When Co substituting for As (Co_As) in famatinite-type AsCu3Se4 (1 in 4) is calculated with PBEsol, the substitution energy is 0.0 eV. When K2RuBr6 (C2/m) is calculated with LC-ωPBE, the computed occupied-unoccupied gap is 7.025 eV and the largest atomic spin magnetic moment is 1.794 μB. We ran HSE06 on the (111) surface of Sc6Si2C (Fm-3m) (15.0 Å film) (remark: doubtful: it includes the strain energy of another functional's geometry) and found that its surface formation energy is 1.2 J/m². When CdCu2Se3SnTe (Cm) is calculated with MACE-MPA-0 (machine-learned potential), the formation enthalpy is -0.3 eV atom⁻¹.